{"compound": "Al(N(CH3)3) on the Al/Ni-terminated NiAl(110) surface", "method": "rev-vdW-DF2", "d_min(Al–Ni), adsorbate Al to surface Ni [Å]": 2.29, "shortest adsorbate-surface Al-Al bond length [Å]": 2.65, "adsorbate Al–N bond length [Å]": 2.03, "adsorbate C–N bond length [Å]": 1.49}